one additional Br atom incorporated in an amorphous Ta2N matrix, averaged over the simulated samples; r2SCAN on a learned potential's geometries (remark: an unconverged hop may be higher; a learned potential made the glass); average site-to-site jump length along the minimum-barrier percolating pathway 1.5 Å